ZnSnSb2 (space group I-42d)
functional: PBE+D3
lattice constant a: 6.290 Å
lattice constant c: 12.648 Å
experiment: a = 6.273, c = 12.546 Å (chalcopyrite, 298 K)